## Na3LiCu4O4 in Imm2
MACE-MPA-0 (machine-learned potential) results
remark: doubtful: the cell and its end members may not have kept one structure
ΔE_mix vs. I4/mmm LiCuO and I4/mmm NaCuO: 30.94 meV per atom

## NaLiCu2O2 in Immm
MACE-MPA-0 (machine-learned potential) results
remark: doubtful: the cell and its end members may not have kept one structure
ΔE_mix vs. I4/mmm LiCuO and I4/mmm NaCuO: 45.49 meV per atom